Simulation summary

HSEsol predicts that HfInMg2 (P4/mmm) has a softest optical mode frequency at q = 0 (negative if unstable) of 119.7 cm^-1.

PET-OMat-S (machine-learned potential) predicts that TaMnPt6 (P4/mmm) has a softest optical mode frequency at q = 0 (negative if unstable) of 79.67 cm^-1.

DFT (r2SCAN) predicts that a free-standing 2D crystal of Bi2BrClO2 has a softest optical mode frequency at q = 0 (negative if unstable) of 58.63 cm^-1.

MACE-MPA-0 (machine-learned potential) predicts that Ca2MnO2SSeZn (P3m1) has a softest optical mode frequency at q = 0 (negative if unstable) of 37.28 cm^-1.

SevenNet-l3i5 (machine-learned potential) gives O4PdRe (P21/c) a softest optical mode frequency at q = 0 (negative if unstable) of 65.32 cm^-1.

PET-OMat-S (machine-learned potential) gives Co4GeSi3Ta2 (Amm2) a softest optical mode frequency at q = 0 (negative if unstable) of 65.37 cm^-1.

PET-OMAD-S (machine-learned potential) gives La2PPt8 (Amm2) a softest optical mode frequency at q = 0 (negative if unstable) of 38.05 cm^-1.

PET-OMAD-S (machine-learned potential) predicts that Mg6S5Se (R3m) has a softest optical mode frequency at q = 0 (negative if unstable) of 34.61 cm^-1.

SOGGA gives SnU (R-3m) a softest optical mode frequency at q = 0 (negative if unstable) of 64.68 cm^-1.

rVV10 predicts that C2O6P2S2 (C2/c) (at 6 GPa) has a softest optical mode frequency at q = 0 (negative if unstable) of 34.78 cm^-1.

rVV10 gives C38H40Cl6N6O2S2 (P-1) (at 0.5 GPa) a softest optical mode frequency at q = 0 (negative if unstable) of 33.54 cm^-1.

PET-OMat-S (machine-learned potential) gives RbLaAs (Imm2) a softest optical mode frequency at q = 0 (negative if unstable) of -55.46 cm^-1.

PET-OMat-S (machine-learned potential) predicts that AuIn3Rh4 (P4/mmm) has a softest optical mode frequency at q = 0 (negative if unstable) of 61.41 cm^-1.

PET-OMAD-S (machine-learned potential) gives B2Ir2Pb (I4/mmm) a softest optical mode frequency at q = 0 (negative if unstable) of 52.60 cm^-1.

MACE-MPA-0 (machine-learned potential) gives Al4MnNi2Ru (P4/mmm) a softest optical mode frequency at q = 0 (negative if unstable) of 104.6 cm^-1.

MACE-MPA-0 (machine-learned potential) gives Pt2AgIn4 (R-3m) a softest optical mode frequency at q = 0 (negative if unstable) of 46.78 cm^-1.